Simulation summary

| formula | symmetry | method | remark | result |
|---|---|---|---|---|
| orthorhombic YCo₂Al₁₀ | Cmcm | r2SCAN | - | reflectance dip wavelength 440 nm; R at the reflectance dip 59 % |
| hexagonal Ti₂PdAuAl₂ | P6̄m2 | r2SCAN | - | Ti 3d partial density of states at the Fermi level per eV per Ti atom 0.84; Pd 4d partial density of states at the Fermi level per eV per Pd atom 0.18; Au 5d partial density of states at the Fermi level per eV per Au atom 0.092; Al 3p partial density of states at the Fermi level per eV per Al atom 0.23 |
| rhombohedral Ti₂NbMo₂ | R3̄m | r2SCAN | - | electronic density of states at the Fermi level N(EF) 1.07 per eV per atom |
| rhombohedral Ta₃NbMoS₁₀ | R3m | r2SCAN+rVV10 | - | net magnetization 0.00 μB/atom |
| monoclinic PmY₂In₃Te₆ | C2/m | r2SCAN+rVV10 | 4f levels left out | computed band gap including spin-orbit coupling 0.00 eV |
| orthorhombic Y₂ScPdGa₃Ge₂ | Amm2 | r2SCAN | - | reflectance dip wavelength 540 nm; R at the reflectance dip 50 % |
| monoclinic ZrCuZn₁₁ | C2/m | r2SCAN | - | hyperbolic window width 0.00 eV; mean imaginary part of the interband dielectric function from 800 to 2500 nm 41 |
| Sr2NiIrZn6 | R-3m | r2SCAN | - | Vzz(Sr) 1.48 ×10²¹ V/m²; (Vxx − Vyy)/Vzz at the Sr site 0.05; abs(CQ) for Sr 10.9 MHz; highest Sr NQR frequency 1.82 MHz; Vzz(Ni) -0.43 ×10²¹ V/m²; (Vxx − Vyy)/Vzz at the Ni site 0.06 |